* non-crystalline In–Ga–Zn oxide with [In]:[Ga]:[Zn] = 1:4:1, O atom (bonded to 1 In, 1 Ga and 1 Zn; 3.01 Å from the defect) at an O vacancy holding one H (charge -1; as H on metal; the missing O was bonded to 3 Ga and 1 Zn; nearest metals Ga at 1.5 Å, Ga at 1.8 Å, Zn at 2.2 Å, Ga at 2.4 Å and Zn at 3.4 Å): LAK on r2SCAN geometries (remark: such values missed their lab check; a learned potential made the glass; it may ionize in a larger cell; metals trap two of the electrons, and in HSE06 such forms are almost never as stable as charge +1) ¹⁷O quadrupole coupling constant (C_Q) 4.84 MHz
* amorphous Ga-Zn-O with Ga:Zn = 2:1, O atom (bonded to 3 Ga; 3.80 Å from the defect) at interstitial H (charge +1; as a hydroxyl; nearest metals Ga at 2.2 Å, Ga at 2.4 Å, Ga at 2.6 Å, Ga at 3.1 Å and Zn at 3.3 Å): HSE06 on r2SCAN geometries (remark: such values missed their lab check; a learned potential made the glass) ¹⁷O quadrupole coupling constant (C_Q) 6.06 MHz
* amorphous In-Ga oxide (In:Ga = 1:5), O atom (bonded to 2 In and 2 Ga; 3.89 Å from the defect) at interstitial H (charge +1; as a hydroxyl; nearest metals Ga at 2.3 Å, Ga at 2.5 Å, In at 2.8 Å, Ga at 2.8 Å and In at 3.3 Å): r2SCAN (remark: such values missed their lab check; a learned potential made the glass; includes a lasting rearrangement of the glass; the sign means little, as η is near 1) ¹⁷O quadrupole coupling constant (C_Q) 2.73 MHz, η_Q 0.96
* amorphous In-Ga-O with In:Ga = 3:1, O atom (bonded to 3 In and 1 Ga at 1.93 to 2.17 Å), quenched sample no. 5, free of defects: r2SCAN with semicore states (remark: such values missed their lab check; a learned potential made the glass) ¹⁷O quadrupole coupling constant (C_Q) -1.60 MHz
* non-crystalline In–Ga–Zn oxide with [In]:[Ga]:[Zn] = 2:3:1, O atom (bonded to 2 Ga; to 1 In and 2 Ga without the defect; 2.96 Å from the defect) at interstitial H (charge -1; as a hydroxyl; nearest metals Ga at 2.5 Å, In at 2.7 Å, Ga at 2.9 Å, In at 2.9 Å and Ga at 3.1 Å): HSE06 on r2SCAN geometries (remark: such values missed their lab check; a learned potential made the glass; metals trap two of the electrons, and in HSE06 such forms are almost never as stable as charge +1) ¹⁷O quadrupole coupling constant (C_Q) 4.72 MHz
* amorphous In-Zn oxide (In:Zn = 1:2), O atom (bonded to 2 In and 2 Zn at 2.04 to 2.15 Å), defect-free, quenched sample 3: r2SCAN with semicore states (remark: such values missed their lab check; a learned potential made the glass) ¹⁷O quadrupole coupling constant (C_Q) 1.56 MHz
* non-crystalline In–Ga–Zn oxide with [In]:[Ga]:[Zn] = 2:1:3, O atom (bonded to 4 In; 2.70 Å from the defect) at an O vacancy holding two H (charge 0; as two H on metals; the missing O was bonded to 2 In and 2 Zn; nearest metals In at 2.2 Å, In at 2.2 Å, Zn at 2.4 Å, Zn at 3.1 Å and Zn at 3.1 Å): r2SCAN (remark: such values missed their lab check; a learned potential made the glass) ¹⁷O quadrupole coupling constant (C_Q) 2.49 MHz, η_Q 0.68
* non-crystalline In–Ga–Zn oxide with [In]:[Ga]:[Zn] = 3:1:1, O atom (bonded to 3 In and 1 Ga; 2.56 Å from the defect) at interstitial H (charge -1; as a hydroxyl; nearest metals In at 2.6 Å, Zn at 2.8 Å, In at 2.8 Å, In at 2.9 Å and In at 3.0 Å): r2SCAN (remark: such values missed their lab check; a learned potential made the glass; it may ionize in a larger cell; metals trap two of the electrons, and in HSE06 such forms are almost never as stable as charge +1; includes a lasting rearrangement of the glass; the sign means little, as η is near 1) ¹⁷O quadrupole coupling constant (C_Q) -1.43 MHz, η_Q 0.90
* non-crystalline In–Ga–Zn oxide with [In]:[Ga]:[Zn] = 4:1:1, O atom (bonded to 3 In and 1 Ga; to 2 In and 1 Ga without the defect; 3.07 Å from the defect) at an O vacancy (charge 0; the missing O was bonded to 4 In; nearest metals In at 1.8 Å, In at 2.0 Å, In at 2.4 Å, In at 2.7 Å and In at 3.6 Å): LAK on r2SCAN geometries (remark: such values missed their lab check; a learned potential made the glass; it may ionize in a larger cell) ¹⁷O quadrupole coupling constant (C_Q) 3.80 MHz
* non-crystalline In–Ga–Zn oxide with [In]:[Ga]:[Zn] = 3:2:1, O atom (neighbours Ga at 1.83 Å (which has 4 O), In at 2.06 Å (5 O), In at 2.25 Å (6 O); H at 2.07 Å; 2.07 Å from the defect) at an O vacancy holding one H (charge -1; as H on metal; the missing O was bonded to 2 In and 2 Ga; nearest metals Ga at 1.6 Å, Ga at 1.7 Å, In at 2.5 Å, In at 2.9 Å and In at 3.5 Å): HSE06 on r2SCAN geometries (remark: such values missed their lab check; a learned potential made the glass; metals trap two of the electrons, and in HSE06 such forms are almost never as stable as charge +1; includes a lasting rearrangement of the glass) ¹⁷O quadrupole coupling constant (C_Q) 7.03 MHz, η_Q 0.24
* amorphous In-Ga-Zn oxide (In:Ga:Zn = 1:3:2), O atom (neighbours Ga at 1.82 Å (which has 4 O), Zn at 1.90 Å (4 O), In at 2.18 Å (5 O); 3.05 Å from the defect) at an O vacancy (charge 0; the missing O was bonded to 2 Ga and 1 Zn; nearest metals Ga at 1.7 Å, Ga at 1.7 Å, Zn at 2.8 Å, Ga at 3.2 Å and Ga at 3.3 Å): HSE06 on r2SCAN geometries (remark: such values missed their lab check; a learned potential made the glass) ¹⁷O quadrupole coupling constant (C_Q) 5.25 MHz, η_Q 0.66
* amorphous In-Ga-Zn oxide (In:Ga:Zn = 1:1:2), O atom (bonded to 1 In, 1 Ga and 2 Zn; to 1 In and 3 Zn without the defect; 2.39 Å from the defect) at an O vacancy (charge 0; the missing O was bonded to 2 In and 1 Ga; nearest metals Ga at 1.5 Å, In at 1.7 Å, In at 2.2 Å, Ga at 3.3 Å and Ga at 3.5 Å): r2SCAN (remark: such values missed their lab check; a learned potential made the glass) ¹⁷O quadrupole coupling constant (C_Q) -3.83 MHz, η_Q 0.10
* amorphous InGaZnO4, O atom (bonded to 1 In, 1 Ga and 1 Zn; 3.82 Å from the defect) at an O vacancy holding one H (charge -1; as H on metal; the missing O was bonded to 3 In and 1 Zn; nearest metals In at 2.1 Å, In at 2.1 Å, In at 2.4 Å, Zn at 2.4 Å and Zn at 3.0 Å): HSE06 on r2SCAN geometries (remark: such values missed their lab check; a learned potential made the glass; it may ionize in a larger cell; metals trap two of the electrons, and in HSE06 such forms are almost never as stable as charge +1) ¹⁷O quadrupole coupling constant (C_Q) -3.76 MHz
* amorphous In-Ga oxide (In:Ga = 2:1), O atom (bonded to 3 In and 1 Ga at 2.06 to 2.34 Å), defect-free, quenched sample 5: r2SCAN with semicore states (remark: such values missed their lab check; a learned potential made the glass) ¹⁷O quadrupole coupling constant (C_Q) 1.61 MHz
* amorphous In-Ga-O with In:Ga = 1:1, O atom (bonded to 1 In and 2 Ga at 1.83 to 2.21 Å), quenched sample no. 6, free of defects: LAK on r2SCAN geometries (remark: such values missed their lab check; a learned potential made the glass) ¹⁷O quadrupole coupling constant (C_Q) 6.34 MHz
* amorphous Ga-Zn oxide (Ga:Zn = 1:5), O atom (bonded to 4 Zn; 2.73 Å from the defect) at an O vacancy with one H 2.6 Å away (charge -1; as H on metal; the missing O was bonded to 1 Ga and 2 Zn; the metals nearest to the vacant site are Zn at 1.4 Å, Zn at 1.5 Å, Zn at 1.8 Å, Ga at 2.5 Å and Zn at 2.9 Å): HSE06 on r2SCAN geometries (remark: such values missed their lab check; a learned potential made the glass; it may ionize in a larger cell; metals trap two of the electrons, and in HSE06 such forms are almost never as stable as charge +1) ¹⁷O quadrupole coupling constant (C_Q) 3.63 MHz